DFT results

DFT-r2SCAN gives Ta₂Al₄C₅ in R3̄m a real permittivity ε′ at 633 nm of 10 and an imaginary part of the dielectric function at 633 nm of 5.0.

DFT-r2SCAN predicts that BaBe₁₃ in Fm3̄c has a real permittivity ε′ at 633 nm of 1.4 and an imaginary part of the dielectric function at 633 nm of 17.